{"formula": "reaction Hf(HN(CH3)2)(N(CH3)2)2N* → Hf(N(CH3)2)2N* + HN(CH3)2* on Hf/N-terminated HfN(100)", "xc": "harmonic transition-state theory on optB88-vdW//rev-vdW-DF2", "remark": "the same calculation in rev-vdW-DF2 missed its lab check on barriers; no saddle, and the path may rise further", "log₁₀ of the forward rate constant k_f (s⁻¹) at 200 °C": 3.8, "log₁₀ of the forward rate constant k_f (s⁻¹) at 300 °C": 5.7, "log₁₀ of the forward rate constant k_f (s⁻¹) at 400 °C": 7.0, "log10 of the reverse rate constant in s⁻¹ at 300 °C, per site at unit coverages": 6.3}
{"formula": "solid Mn(C2H12B2N)2 (C2H12B2N has SMILES [BH3-][N+]([BH3-])(C)C)", "case": "molecular crystal, space group I-42d, 4 formula units per primitive cell", "xc": "PBE0-D4//rev-vdW-DF2", "remark": "the same calculation in rev-vdW-DF2 missed its lab check on differences between like compounds; melting and decomposition are ignored; this method overstates metal-organics' vapor pressures, on average over tenfold", "log10(p_vap/Pa) at 25 °C": 0.7, "log10(p_vap/Pa) at 50 °C": 1.9, "log10(p_vap/Pa) at 100 °C": 3.7, "log10(p_vap/Pa) at 150 °C": 5.0, "solid–vapour equilibrium temperature at 1 Torr [K]": 330}
{"formula": "4H-SiC", "case": "beryllium-aluminum pair (BeSi–AlSi), 4H polytype, charge 0, spin 1/2, on the hexagonal site of Si and the quasi-cubic site of Si, about Cs symmetry", "xc": "HSE06", "remark": "the ground state is unsure; may be spin-contaminated", "net unpaired spin on all aluminum atoms combined [electrons]": -0.03, "net unpaired spin on all beryllium atoms combined [electrons]": 0.11, "net unpaired spin on all carbon atoms combined [electrons]": 0.88, "net unpaired spin on all silicon atoms combined [electrons]": 0.04}
{"formula": "Cl adsorbed on clean Pd(111), coverage 15.3 nm⁻²", "case": "removal of one surface atom as PdCl2(g), 0.79 nm² cell", "xc": "rev-vdW-DF2//r²SCAN+rVV10", "remark": "not checked against measurements; a rebuilt layer, which a real surface needn't reach; an upper bound; its electronic state is in doubt; r2SCAN+rVV10's magnetism here may be an artefact", "lowest removal energy found among the sites, with any ligands supplied by the surface [eV]": 3.56}
{"formula": "monoclinic (P21/c) ZrO2 with Y on 6.25% of the cation sites and W on 3.12% of the cation sites", "case": "stress-free, one quasi-random Zr29Y2WO64 cell", "xc": "HSE06", "ε_r^S (static, mean)": 19.9, "lowest eigenvalue of the clamped static dielectric tensor": 16.4, "intermediate principal static dielectric constant (strain-clamped)": 20.6, "largest eigenvalue of the static dielectric tensor at fixed strain": 22.6}
{"formula": "interstitial H near the pseudomorphic Al0.25Ga0.75As/GaAs(001) interface", "case": "7.0 Å into the GaAs from interface 2, bonded to 1 As + 1 Ga at charge +1, bonded to 1 Ga at charge -1", "xc": "HSE06", "remark": "one site in one model", "integrated spin density in charge state 0 [Bohr magnetons]": 1, "shortest bond distance from the H atom, to a neighbouring Ga, charge state 0 [angstrom]": 1.671, "Q(H) from IAO analysis, charge state 0 [e]": -0.07, "peak single-atom spin from Hirshfeld population analysis, on As, in the 0 charge state [Bohr magnetons]": 0.33}
{"formula": "amorphous oxide with a metal composition of In:Ga:Zn = 1:2:1", "case": "Zn atom (bonded to 4 O; 3.10 Å from the defect) at an O vacancy holding two H (charge +2; as one H on metal and a hydroxyl; the missing O was bonded to 2 In, 1 Ga and 1 Zn; nearest metals Zn at 2.0 Å, In at 2.2 Å, In at 2.3 Å, Ga at 2.5 Å and In at 3.4 Å)", "xc": "r2SCAN", "remark": "such values missed their lab check; a learned potential made the glass", "zinc-67 quadrupolar coupling C_Q [MHz]": 32.7, "asymmetry η_Q of the quadrupole coupling tensor": 0.35}
{"formula": "AlSb (110) surface, otherwise clean", "case": "reaction C2H5* + H* → C2H6(g) (recombinative desorption) at two top atoms that face each other across a trough (Al-C2H5 and Sb-H), 1.61 nm² cell", "xc": "HSE06-D3(BJ)//r²SCAN+rVV10", "remark": "not checked against measurements", "net reaction energy to the desorbed, separated products [eV]": -0.46, "ΔE_r to the adsorbed product state, prior to desorption [eV]": -0.81, "energy required to desorb the gaseous product [eV]": 0.35}
{"formula": "O diffusion along the Σ9 (111)/(-1-15)[1-10] asymmetric tilt grain boundary in fcc Cu", "xc": "PBEsol", "remark": "the same calculation in r2SCAN missed its lab check", "E_segr vs the solute in its ground-state site in bulk Cu (<0 = bound) [eV]": -0.85}
{"formula": "wurtzite AlN", "case": "vacancy-gallium pair (VAl–GaAl), charge -2, spin 1/2, about Cs symmetry, nucleus: Ga with 4 N at 1.91 to 1.95 Å, part of the defect, 1.92 Å from the atom with the most spin", "xc": "DD-PBE0 on HSE06 geometries", "⁶⁹Ga quadrupole coupling constant [MHz]": -15.8, "spin-up minus spin-down electron count in the atom's Voronoi cell [electrons]": -0.003}
{"formula": "Ir", "sg": "Fm-3m", "case": "(5 5 -1) surface plane, unreconstructed, vicinal to (110)", "xc": "LDA on rescaled PBEsol geometries", "remark": "not checked against measurements", "specific surface energy [J m⁻²]": 3.4}
{"formula": "α-cristobalite SiO2(101) with 4.9 single silanols per nm²", "case": "band of the Si-O stretch of OH bonded to Si (mixed with the motion of the slab's own bonds; bend of OH bonded to Si; the higher in wavenumber of 2 such; 2 modes per cell) at the reacting site after the step O-H* + SiMe3(NEt2) → O-SiMe2(NEt2)* + CH4, 1.6 nm² cell", "xc": "rev-vdW-DF2", "remark": "such values missed their lab check in r2SCAN+rVV10; the product may have lower forms", "harmonic freq. (intensity-weighted avg.) [cm-1]": 946}